DFT results

1. MgZnCd4S2Se4 (Cm): HSE06 average distance from Zn to its 4 nearest neighbors 2.484 Å, average distance from Cd to its 4 nearest neighbors 2.621 Å
2. ordered Zn0.125Cd0.875S0.25Se0.5Te0.25 (Imm2): HSE06 average distance from Zn to its 4 nearest neighbors 2.527 Å